DFT results

DFT (PBEsol) predicts that MgK2SiSe4 [I-42m] has a m_e* of 0.27 m₀.
r²SCAN+D3(BJ) gives triclinic C3H7PO2 [No. 2] (under 4 GPa) a m_e* of 3.49 m₀.
DFT-LDA predicts that rhombohedral LiLuS2 [No. 166] (-4.5% isotropic strain within the (0001) plane) has a m_e* of 0.35 m₀.
AM05 predicts that monoclinic Sn2Cd3SeTe4 [No. 8] (remark: doubtful) has a m_e* of 0.96 m₀.
SOGGA11 gives monoclinic CBr3F3Ge [No. 12] a m_e* of 1.79 m₀.
HSE06 hybrid DFT predicts that CaN6 [Fddd] (-3.6% biaxial strain in the (100) plane) has a m_e* of 0.77 m₀.
mTASK predicts that orthorhombic C6H3I3 [No. 19] (under 1.5 GPa) has a m_e* of 1.70 m₀.
r2SCAN meta-GGA gives tetragonal BaAg2SiSe4 [No. 121] a m_e* of 0.18 m₀.
HISS+SOC gives monoclinic C3H9ClGe [No. 11] (under 4 GPa) a m_e* of 1.16 m₀.
rMS-RPBEl gives C6H8Cl2N2Pd [P2/c] a m_e* of 1.88 m₀.
HSE06 hybrid DFT gives tetragonal Mg4Sb2S [No. 139] a m_e* of 0.17 m₀.
HISS predicts that Kr [Fm-3m] has a m_e* of 0.52 m₀. Experimentally, Kr (solid, Fm-3m) has an electron mass of 0.5 m_e (from Wannier series of methyl iodide impurity, impurity absorption spectra).
TASK predicts that orthorhombic ordered AuIn0.25Ga0.25Al0.5S2 [No. 38] has a m_e* of 0.21 m₀.
rev-vdW-DF2 gives cubic LiLuNiPb [No. 216] (+0.5% isotropic strain within the (001) plane) (remark: doubtful: the gap is so narrow that the bands may be inverted) a m_e* of 0.65 m₀.
DFT (PBEsol) gives Na2Ta2Se3S [P3m1] (+2% biaxial strain in the (0001) plane, other dimensions held) a m_e* of 0.50 m₀.
rVV10 predicts that monoclinic C8H4N2S2 [No. 14] (under 4 GPa) has a m_e* of 3.66 m₀.
r2SCAN meta-GGA gives tetragonal V2O5 [No. 139] a m_e* of 0.96 m₀.
HISS predicts that C10H8As3O6Nb [C2] has a m_e* of 0.89 m₀.
DFT (PBEsol) gives cubic Ba2BiTaO6 [No. 225] (under 10 GPa) a m_e* of 0.81 m₀.
PBEsol+D3(BJ) predicts that monoclinic ZnBi2O4 [No. 12] (remark: doubtful) has a m_e* of 0.59 m₀.
HSE06 hybrid DFT gives α-quartz GeO2 (under uniaxial strain of -2% in the [0001] direction) a m_e* of 0.42 m₀.
rev-vdW-DF2 predicts that trigonal ordered In0.625Ga0.375Se [No. 156] (under uniaxial strain of -1% in the [11-20] direction) has a m_e* of 0.07 m₀.
PBEsol+D3 predicts that triclinic C4H5IN2O [No. 2] has a m_e* of 1.32 m₀.
GAM gives rhombohedral CH6BF4N3 [No. 160] a m_e* of 2.32 m₀.
r²SCAN+D3(BJ) predicts that CO2-III [No. 64] has a m_e* of 0.71 m₀.
mBEEF gives low cristobalite (SiO2) (shear strain of +2.25% between the [001] and [100] directions) a m_e* of 0.56 m₀. When SiO2 (amorphous) is measured, the electron mass is 0.5 m_e (film, tunnelling effective mass, thermally grown thin oxide, Fowler-Nordheim tunnelling).
DFT-LDA predicts that monoclinic Cu2ZnSiSe2Te2 [No. 5] has a m_e* of 0.07 m₀.
r²SCAN+D3(BJ) predicts that trigonal HfSnPtSe6 [No. 156] has a m_e* of 0.43 m₀.
HSE06 hybrid DFT gives monoclinic In4B2N4AsP [No. 8] a m_e* of 0.10 m₀.
r²SCAN+D3(BJ) gives orthorhombic CCl2F3I [No. 64] (remark: doubtful) a m_e* of 3.37 m₀.
DFT (PBEsol) gives monoclinic CsAgCdS2 [No. 13] (remark: doubtful: it relaxed to a cell whose proportions differ from the given one's by over 8%) a m_e* of 0.34 m₀.
optB86b-vdW predicts that tetragonal Pb3MgS4 [No. 123] (+3% (001) biaxial strain, out-of-plane dimension fixed) has a m_e* of 0.17 m₀.